With DFT (PBEsol), we obtain for In2Al2N3As in Cmm2 a volume of 15.3 Å³/atom.
With SOGGA, we obtain for Au2Sn3In in P-6m2 a volume of 23.0 Å³/atom.
Calculations on Ti2W3 in R-3m (+2% (0001) biaxial strain) with hybrid DFT (HSE06) yield a lowest optical phonon at the zone centre (negative if imaginary) of 144.2 cm⁻¹.
With mBJ, we obtain for cubic perovskite barium metasilicate (remark: doubtful) a hole mass (harmonic mean over directions) of 0.745 m_e.